## an N vacancy with added H and F near the interface of Al2O3 on GaN(0001), 1.5 Å into the GaN from interface 1, the Ga face, (0001), of GaN against Al2O3
r²SCAN results
remark: one site in one model; the defect moves or rebonds away from this site; includes a wider rearrangement of the stack; not checked against measurements
binding energy (positive if bound) w.r.t. free H and F atoms, total charge +1 before and after: 6.16 eV
binding energy (positive if bound) relative to a free H atom and a free F atom (Fermi level at the CBM of GaN): 6.51 eV

## an O vacancy with added H and F near the interface of amorphous SiO2 on amorphous InGaZnO4, 1.2 Å into the amorphous InGaZnO4 from interface 2
HISS results
remark: one site in one model; includes a wider rearrangement of the stack; a lower structure may be missing; not checked against measurements
binding energy (positive if bound) w.r.t. free H and F atoms, total charge +2 before and after: 8.46 eV
binding energy relative to free H and F atoms, positive for bound, Fermi level at the valence-band edge (EF = E_VBM) of amorphous InGaZnO4: 8.46 eV
energy gained on binding an isolated hydrogen atom and an isolated fluorine atom, Fermi level at mid-gap of amorphous InGaZnO4: 8.46 eV